DFT results

(001)-oriented monoclinic Ag2Zn8Ga surface [C2/m, monoclinic], 19.0 Å film; HSE06 (remark: doubtful: it includes the strain energy of another functional's geometry); surface energy 0.9 J/m2
(11-20)-oriented rhombohedral In5P4As surface [R-3m, rhombohedral], 5.8 Å film; r2SCAN+SOC (remark: doubtful: it includes the strain energy of another functional's geometry); surface energy 0.8 J/m2
(001)-oriented monoclinic Ni2PtF8 surface [C2/m, monoclinic], 12.5 Å film; r²SCAN (remark: not the ground state); surface energy 0.2 J/m2
(001)-oriented monoclinic In2Te surface [C2/m, monoclinic], 6.2 Å film; PBEsol; surface energy 0.2 J/m2
(100)-oriented tetragonal Rh3Pt surface [I4/mmm, tetragonal], 9.5 Å film; HISS (remark: doubtful: it includes the strain energy of another functional's geometry); surface energy 2.6 J/m2
(010)-oriented orthorhombic MgZn2O3 surface [Pmn21, orthorhombic], 9.6 Å film; PBEsol; surface energy 1.4 J/m2
(110)-oriented tetragonal NbRu3Ge2 surface [P4/mmm, tetragonal], 8.5 Å film; r2SCAN+D3(BJ)+SOC; surface energy 2.0 J/m2
(110)-oriented monoclinic LaNb2O6 surface [C2/m, monoclinic], 14.7 Å film; PBEsol (remark: doubtful: the reference from which the result counts may be unsound); surface energy 0.7 J/m2
(11-20)-oriented trigonal KGeO6I surface [P312, trigonal], 10.1 Å film; TM (remark: doubtful: it includes the strain energy of another functional's geometry); surface energy 1.0 J/m2
(100)-oriented orthorhombic AgSbS surface [Pnma, orthorhombic], 12.3 Å film; r²SCAN; surface energy 0.3 J/m2
(010)-oriented monoclinic LuSeO3F surface [P21/m, monoclinic], 3.4 Å film; PET-OMat-S (machine-learned potential); surface energy 0.5 J/m2
CdSnO3 [P21/m], (010) surface, 6.5 Å film; SG4 (remark: doubtful: it includes the strain energy of another functional's geometry); surface energy 1.0 J/m2
(100)-oriented monoclinic AuSnAs surface [C2, monoclinic], 6.7 Å film; PBEsol; surface energy 0.4 J/m2
BaCu2Se2 [P-3m1], (11-20) surface, 4.2 Å film; PBEsol+D3 (remark: doubtful: it includes the strain energy of another functional's geometry); surface energy 0.4 J/m2
(100)-oriented tetragonal LaZr2Ir2 surface [I4/mmm, tetragonal], 9.0 Å film; optB88-vdW (remark: doubtful: it includes the strain energy of another functional's geometry); surface energy 1.8 J/m2
(11-20)-oriented hexagonal BiSF surface [P63mc, hexagonal], 4.0 Å film; HSE06; surface energy 0.3 J/m2
(100)-oriented orthorhombic MgLa2 surface [Cmcm, orthorhombic], 7.6 Å film; r2SCAN+D4; surface energy 0.9 J/m2
(001)-oriented tetragonal Hf2Sn surface [I4/mmm, tetragonal], 4.8 Å film; mBEEF; surface energy 2.4 J/m2
Co2PtNi8 [C2/m], (001) surface, 16.1 Å film; EAM (force field); surface energy 2.3 J/m2
Nb5Te4 [I4/m], (101) surface, 13.7 Å film; r²SCAN; surface energy 1.0 J/m2
alpha-cristobalite GeO2 [P41212], (100) surface, 12.5 Å film; r²SCAN; surface energy 0.6 J/m2
(110)-oriented tetragonal Y5RhAu4 surface [P4/mmm, tetragonal], 9.9 Å film; r²SCAN; surface energy 1.1 J/m2
(11-20)-oriented hexagonal IrRhZn4Si2 surface [P-6m2, hexagonal], 10.1 Å film; r2SCAN+SOC (remark: doubtful: it includes the strain energy of another functional's geometry); surface energy 1.6 J/m2
(11-20)-oriented trigonal VMoC surface [P3m1, trigonal], 4.4 Å film; HSE06 (remark: doubtful: it includes the strain energy of another functional's geometry); surface energy 3.5 J/m2
(001)-oriented tetragonal CsAgCl2 surface [P4/nmm, tetragonal], 9.7 Å film; mBEEF (remark: doubtful: it includes the strain energy of another functional's geometry); surface energy 0.1 J/m2
(100)-oriented tetragonal NbNiSi2 surface [P4/nmm, tetragonal], 7.1 Å film; PBEsol; surface energy 2.5 J/m2
(11-20)-oriented rhombohedral KClF6 surface [R-3, rhombohedral], 7.5 Å film; PET-MAD-S 1.6+D3(BJ) (machine-learned potential); surface energy 0.2 J/m2
InBiS2 [C2/m], (010) surface, 5.6 Å film; SevenNet-l3i5 (machine-learned potential); surface energy 0.3 J/m2
Zr2PtGe [P21/m], (010) surface, 7.8 Å film; vdW-DF3-opt1 (remark: doubtful: it includes the strain energy of another functional's geometry); surface energy 1.9 J/m2
ZrCuGaSe3 [Cmcm], (010) surface, 13.4 Å film; PET-OMAD-S (machine-learned potential); surface energy 0.1 J/m2
(001)-oriented cubic SnF3 surface [Fm-3m, cubic], 13.0 Å film; r²SCAN; surface energy 0.1 J/m2
(311)-oriented alpha-elemental chromium surface, 8.9 Å film; PBEsol; surface energy 3.9 J/m2; vs observed: Cr (Im-3m): mean surface energy = 2.3 J/m² (solid at melting point)